Calculated properties

Task: estimate the r2SCAN+rVV10 result for a top Ni atom (originally bonded to 5 Cl) carrying 2 CH3COO (the surface has 2 Cl fewer) on NiCl2(10-14) (1.44 nm² cell).
Answer: Bader charge q of the nickel atom 1.22 e, total Bader charge of the ligands -1.27 e, Δz of the Ni atom (positive outward) 0.04 Å, shortest nickel–surface bond length 2.33 Å and CN of Ni to the surface (remaining bonds, excluding ligands) 3

Q: What does r2SCAN+rVV10 give for the Ni_{Al} defect in tetragonal Al2SbAs (space group #115) (ordered alloy) (remark: this charge state isn't settled)?
A: The Q_Bader(Ni), q = +1 is 0.16 e.

Task: estimate the r2SCAN+rVV10 result for the added Ni atom (originally bonded to 3 Ni) carrying 2 Cl and 1 PMe3 on Ni(111) with a single adatom (cell area 1.30 nm²) (remark: a state may be metastable).
Answer: Bader charge q of the nickel atom 0.32 e, total Bader charge of the ligands -0.86 e, Δz of the Ni atom (positive outward) 0.07 Å, shortest nickel–surface bond length 2.29 Å and CN of Ni to the surface (remaining bonds, excluding ligands) 3